With PBEsol+D3(BJ), we obtain for the (11-20) facet of AuAg (space group P-6m2) (t_film = 8.7 Å) (remark: doubtful: it includes the strain energy of another functional's geometry) a surface energy per unit area of 1.87 J/m^2.

With GGA-PBE, we obtain for a neutral Si vacancy (site 3 of 5) in SnSi5C6 (space group P3m1) (36-atom cell) (remark: doubtful) a total spin moment ms of the cell of 0.242 μB and a max. atomic spin moment ms of 0.169 μB.